Simulation summary

LAK ΔSCF on r²SCAN geometries run on InGaZnO4 (amorphous), Ga atom (with a share of the trapped electrons; neighbours O at 1.96, 2.05 and 2.11 Å; nearest metal Zn at 2.54 Å; 3.35 Å from the defect) at an O vacancy (charge 0; the missing O was bonded to 2 Ga and 1 Zn; nearest metals Ga at 1.1 Å, Zn at 2.1 Å, Ga at 2.8 Å, Ga at 3.0 Å and Ga at 3.2 Å) (remark: not checked against measurements; a learned potential made the glass) finished: E_B(Ga 2p) − ⟨E_B(Ga 2p, defect-free film)⟩ = -0.28 eV